Computed values

With HISS, we obtain for interstitial hydrogen near the interface between amorphous SiO2 and the underlying amorphous InGaZnO4 (amorphous SiO2 layer, 4.1 Å away from interface 2, bonded to 1 oxygen when the charge is +1 and to 1 silicon when it is -1) (remark: one site in one model; shallow levels aren't counted) a stable charge across the gap of amorphous InGaZnO4 of 1 e.